{"formula": "amorphous InGaZnO4", "case": "O atom (bonded to 4 In; 3.50 Å from the defect) at an O vacancy (charge +2; the missing O was bonded to 1 In and 2 Zn; nearest metals In at 2.2 Å, Zn at 2.4 Å, Zn at 2.5 Å, Ga at 2.7 Å and Ga at 2.8 Å)", "xc": "r2SCAN", "remark": "such values missed their lab check; a learned potential made the glass", "¹⁷O QCC (C_Q) [MHz]": 3.89, "electric field gradient asymmetry parameter": 0.48}